InGaZnO4 quenched into the amorphous state at 270 K ps⁻¹, Ga atom (bonded to 4 O; 3.08 Å from the defect) at interstitial H (charge -1; as a hydroxyl; nearest metals Zn at 2.5 Å, Ga at 2.8 Å, In at 2.9 Å, Zn at 3.0 Å and Ga at 3.1 Å) by DFT-r2SCAN (remark: not checked against measurements; a learned potential made the glass; metals trap two of the electrons, and in HSE06 such forms are almost never as stable as charge +1; includes a lasting rearrangement of the glass; without the cell's charged background, about 0.2 eV higher per unit of positive charge; with the core hole its sign may differ) → initial-state ΔBE(Ga 1s) vs. the Ga mean in the defect-free film -0.10 eV, Ga 1s binding energy shift without final-state effects, relative to the same atom in the absence of the defect -0.14 eV